| formula | space group | system | theory | remark | result |
|---|---|---|---|---|---|
| ZrMoSe2Te2 | Pm | - | r2SCAN+rVV10 | - | average interlayer distance d 7.148 Å |
| In2GaAlSb4 | No. 115 | - | DFT-r2SCAN | - | theoretical largest spacing between adjacent energy levels near the Fermi level 0.428 eV; theoretical energy gap between occupied and unoccupied states 0.428 eV |
| Si$_{6}$C$_{5}$Ge | #1 | N$_{C}$ center (site 3 of 5), 1 in 10 | rVV10 | doubtful: it includes the strain energy of another functional's geometry | substitution energy 0.10 eV |
| Al$_{5}$Cu$_{2}$Ag$_{2}$Ni | #8 | - | DFT-PBEsol | - | density of electronic states g(E) within roughly 0.2 eV on either side of the Fermi level 0.245 states/eV per atom |
| ordered Ba$_{0.5}$Ca$_{0.5}$F$_{2}$ | #166 | (11$\bar{2}$0)-oriented surface, 6.3 Å film | PW91 | - | ionization energy 5.82 eV |
| WZrSe$_{2}$Te$_{2}$ | #156 | - | rev-vdW-DF2 | - | density of electronic states g(E) within roughly 0.4 eV on either side of the Fermi level 0.459 states/eV per atom |
| NbTaCN | #156 | - | DFT-PBE | - | density of electronic states g(E) within roughly 0.4 eV on either side of the Fermi level 0.381 states/eV per atom |
| PdKCsCl$_{4}$ | #74 | - | DFT-PBEsol | - | alloy formation enthalpy from the P4/mmm parent compounds Cs$_{2}$PdCl$_{4}$ and K$_{2}$PdCl$_{4}$ 8.134 meV atom⁻¹ |
| Zn$_{4}$CdMgO$_{6}$ | #10 | Mg$_{Zn}^{0}$ center (site 2 of 2), 24-atom cell, from the pure elements | DFT-PBEsol | - | defect formation energy -2.92 eV |
| hafnium monosilicide | - | (100)-oriented slab, about 10 Å thick, with Pt for the outermost Hf | DFT-PBEsol | - | work function φ 4.92 eV |
| spinel Ge$_{2}$SiN$_{4}$ | - | Si$_{Ge}^{0}$ center, 28-atom cell, from the pure elements | DFT-r2SCAN | doubtful | defect formation energy -2.47 eV |
| β-GaS | P63/mmc | sheet, 4 layers | PBE+D3(BJ) | - | electron affinity (EA) 3.93 eV |
| Mo$_{3}$SSe$_{5}$ | #8 | 2D slab, 3 layers | PBE+D3(BJ) | - | cleaving energy 0.58 J/m² |
| SnO | Pmn21 | sheet, 4 layers | CHGNet 0.3.0+D3(BJ) (machine-learned potential) | - | cleaving energy 0.35 J/m² |
| Al$_{3}$ZnC$_{3}$ | #160 | N$_{i}^{0}$ center, 28-atom cell | DFT-r2SCAN | - | density of electronic states g(E) within roughly 0.4 eV on either side of the Fermi level 0.200 states/eV per atom |
| Ga6P3Sb2As | P1 | - | DFT (LDA) | - | theoretical largest spacing between adjacent energy levels near the Fermi level 0.255 eV; theoretical energy gap between occupied and unoccupied states 0.255 eV |
| ZnMg$_{2}$O$_{3}$ | #71 | (0 1 0)-oriented surface, 4.3 Å film | r2SCAN+rVV10 | - | theoretical E$_{g}$ (direct) 2.889 eV |
| HfPtSSe3 | Pm | sheet, 1 layer | DFT (LDA) | - | cleaving energy 0.35 J/m² |
| MoWSe$_{2}$Te$_{2}$ | #8 | 2D slab, 1 layer | DFT (LDA) | - | ionization energy 5.16 eV |
| layered perovskite VSr$_{2}$O$_{4}$ | - | (0 0 1)-oriented surface, 19.2 Å film | revPBE | - | work function φ 1.29 eV |
| Mo$_{2}$WTaS$_{8}$ | #8 | 2D slab, 2 layers | r2SCAN+D3(BJ) | - | average nearest-neighbor distance 2.406 Å; geometric thickness (center to center of the outermost atoms) 9.201 Å; average interlayer distance d 6.071 Å |
| AlInCu$_{2}$O$_{4}$ | #12 | - | DFT (LDA) | without LO-TO splitting | highest-frequency Γ mode without LO–TO splitting 742 cm⁻¹ |
| ordered HgS$_{0.5}$Te$_{0.5}$ | #160 | Sb$_{Te}$ center, 1 in 7 | DFT-r2SCAN | - | substitution energy 0.89 eV |
| hexagonal germanium dioxide | - | (0001)-oriented surface, 5.7 Å film | DFT-PBEsol | - | average nearest-neighbor distance 1.701 Å; film thickness (nucleus to nucleus) 4.824 Å; minimum distance between any two atoms 1.632 Å |
| Hf$_{4}$CN$_{2}$ | #67 | - | DFT-PBEsol | - | density of electronic states g(E) within roughly 0.4 eV on either side of the Fermi level 0.466 states/eV per atom |
| TiCuNa$_{2}$S$_{4}$ | #187 | - | DFT-PBEsol | - | C$_{33}$ 44.86 GPa; C$_{44}$ 11.01 GPa; polycrystalline Poisson's ratio ν (Hill average) 0.368 |
| Sn5PbS4Se2 | Amm2 | - | DFT-PBEsol | - | volume per atom 24.9 Å³ per atom |
| Ti$_{2}$CdMgO$_{6}$ | #146 | - | DFT-PBEsol | - | volume per atom 10.8 Å³ per atom |
| Ga2Te2ClI | P2/m | sheet, 1 layer | HSE06@PBE | doubtful | ionization energy 6.62 eV |
| CuPt-type In$_{0.5}$Ga$_{0.5}$As | - | V$_{As}^{0}$ center (next to 1 Ga and 3 In), 28-atom cell, from the pure elements | DFT (LDA) | doubtful: it includes the strain energy of another functional's geometry | defect formation energy 2.39 eV |
| YNi2B2C | I4/mmm | (100) surface, 7.0 Å film | RPBE | - | density of electronic states g(E) within roughly 0.2 eV on either side of the Fermi level 0.487 states/eV per atom |
| ordered ZrAs$_{1.5}$P$_{0.5}$ | #6 | V$_{As}^{0}$ center (site 4 of 6), 24-atom cell, from the pure elements | DFT-PBEsol | doubtful: it includes the strain energy of another functional's geometry | defect formation energy 2.66 eV |